Calculated properties

compound; space group; functional; remark; energy relative to the P21/c structure [meV/atom]
HfO2; P42/nmc; LDA; doubtful: it includes the strain energy of another functional's geometry; 30.65
cubic O3W; -; PET-OMAD-S (machine-learned potential); -; 21.47